First-principles data

Compound & Space group & Case & Method & Average DOS within approximately ±0.4 eV of the Fermi level [states/eV per atom] \\
\hline
LaPd & Pnma & Zr_La center, 6.25% Zr doping & PBEsol & 0.756 \\
TiIr2Al & I4/mmm & Ru substituting for Ir, 1 in 16 & HSE06 & 0.173 \\